DFT results

amorphous InGaZnO4 of low density (5.24 g/cm³), O atom (bonded to 2 Ga and 1 Zn at 1.82 to 1.96 Å), defect-free, quenched sample 4 by DFT (r2SCAN) (remark: such values missed their lab check; a learned potential made the glass) => oxygen-17 quadrupolar coupling C_Q 4.27 MHz, EFG asymmetry parameter η 0.56